Simulation summary

At the PW91 level, orthorhombic Au3Sb2Sn in Cmmm (remark: doubtful: it includes the strain energy of another functional's geometry) shows a formation energy of 0.01 eV atom⁻¹. According to LDA, trigonal CsRbSnF6 in P3m1 has a formation energy of -2.90 eV atom⁻¹. At the LDA level, monoclinic In2PSb in Cm shows a formation energy of 0.03 eV atom⁻¹. According to GGA-PBE, cubic VNiSi in F-43m has a formation energy of -0.32 eV atom⁻¹.